Calculated properties

C1 N4 Nb3 Zr2 [Immm], (001) biaxial strain, ε = -3% by DFT (PBE) (remark: doubtful: the k-mesh, or the interpolation on it, may be too coarse) → D(E) averaged from about 0.2 eV below to about 0.2 eV above EF 0.376 states/eV per atom
Al1 B1 Mn6 Sb1 [P-6], ferromagnetic (0001) sheets with alternating magnetization by WC → D(E) averaged from about 0.2 eV below to about 0.2 eV above EF 0.744 states/eV per atom, near-EF spin polarization 82.90 %, largest on-site spin moment 2.796 Bohr magnetons
C4 Nb2 V1 W1 [Pmm2], at the lattice parameters of TaNb2WC4 by DFT-LDA → D(E) averaged from about 0.2 eV below to about 0.2 eV above EF 0.735 states/eV per atom
Fe1 Ga4 La2 Ni1 [Amm2] by WC → D(E) averaged from about 0.2 eV below to about 0.2 eV above EF 0.744 states/eV per atom, near-EF spin polarization -8.34 %, largest on-site spin moment 1.902 Bohr magnetons
Mo2 Nb1 Ti1 [Imm2] by DFT (PBEsol) → D(E) averaged from about 0.2 eV below to about 0.2 eV above EF 0.834 states/eV per atom, average electron speed at the Fermi level 4.493 10⁵ m/s, directionally averaged bare plasma frequency 6.155 eV, product of resistivity and electron mean free path, averaged over directions 7.540 10⁻¹⁶ Ω m²
SnMoSe4 [P2/m] by r2SCAN+rVV10 → D(E) averaged from about 0.2 eV below to about 0.2 eV above EF 0.517 states/eV per atom
MgGaCH [P4/mmm] by DFT (PBEsol) → D(E) averaged from about 0.2 eV below to about 0.2 eV above EF 0.121 states/eV per atom, VRH shear modulus G 68.15 GPa, Hill-averaged Young's modulus 170.2 GPa, C11 250.5 GPa, C12 55.22 GPa, C13 46.58 GPa
Hg1 Sr1 [Pm-3m] by DFT (PBE) → D(E) averaged from about 0.2 eV below to about 0.2 eV above EF 0.687 states/eV per atom, average electron speed at the Fermi level 6.006 10⁵ m/s, directionally averaged bare plasma frequency 4.997 eV, product of resistivity and electron mean free path, averaged over directions 14.81 10⁻¹⁶ Ω m²
PtNi3GeSi3 [Pm] by WC → D(E) averaged from about 0.2 eV below to about 0.2 eV above EF 0.307 states/eV per atom
MnP-type PtGe [Pnma], +2% uniaxial strain parallel to [010] by r2SCAN+rVV10 → D(E) averaged from about 0.2 eV below to about 0.2 eV above EF 0.259 states/eV per atom
Al3 Ni1 Ru2 [Cmmm] by DFT (PBEsol) (remark: doubtful: the average over energy may be far from the value at the Fermi level itself, and can even change the other way) → D(E) averaged from about 0.2 eV below to about 0.2 eV above EF 0.255 states/eV per atom
Nb1 P1 [P6_3/mmc] by LAK → D(E) averaged from about 0.2 eV below to about 0.2 eV above EF 0.691 states/eV per atom